Simulation summary

PBEsol on HSE06 geometries gives lanthanum at the zirconium position (La_Zr) in ordered Hf0.5Zr0.5O2 (Pc, no. 7) (polar orthorhombic phase, Hf and Zr in alternate (001) planes, charge +1, spin 1, about C1 symmetry, nucleus: Zr with 7 O at 2.02 to 2.28 Å, 7.23 Å from the atom with the most spin) (remark: a lower, rearranged state exists; the defect's images may have set the spin's place; the isotropic part lacks core polarization) an axial hyperfine parameter b of ⁹¹Zr (defined by A∥ = a + 2b) of -0.46 MHz.
DFT-HSE06 predicts that the chlorine–gallium complex (Cl_O–Ga_Zr) in monoclinic zirconium(IV) oxide (P2_1/c, no. 14) (charge -1, spin 1/2, on the O site with 3 Zr at a mean 2.09 Å, about C1 symmetry, nucleus: Zr with 7 O at 2.05 to 2.30 Å, 3.29 Å from the atom with the most spin) (remark: hardly checked against measurements for such a metal; this charge is never the stable one; the orbital term is left out, and may be large; the isotropic part lacks core polarization) has an axial hyperfine parameter b of ⁹¹Zr (defined by A∥ = a + 2b) of -1.14 MHz.